Computed values

crystal; symmetry; case; theory; remark; maximum zone-center phonon frequency (no LO-TO splitting) [cm^-1]
MgSiNSb; P3m1; -2% uniaxial strain along [0001]; revPBE; without LO-TO splitting; 837
intermetallic CdAl; R3̄m; -; optB88-vdW; "doubtful: the k-mesh, or the interpolation on it, may be too coarse; without LO-TO splitting"; 159
SnMgSeTe; P3m1; on the lattice of PbMgSeTe; DFT (PBE); without LO-TO splitting; 244
AlGa₄NP₄; R3m; -; PET-OMat-S (machine-learned potential); without LO-TO splitting; 563
tantalum niobium carbide (TaNb₂C₃); Immm; +2% biaxial strain in the (001) plane; DFT-LDA; without LO-TO splitting; 648
indium gallium nitride (InGaN₂); P3m1; -1.5% uniaxial strain along [11-20], other dimensions held; GFN1-xTB (tight binding); without LO-TO splitting; 474
LiBeAs; P4/nmm; +2.25% biaxial strain in the (110) plane; DFT (PBE); without LO-TO splitting; 547
Bi₂SSeTe; -; sheet, +0.75% biaxial strain in its plane; r2SCAN meta-GGA; without LO-TO splitting; 224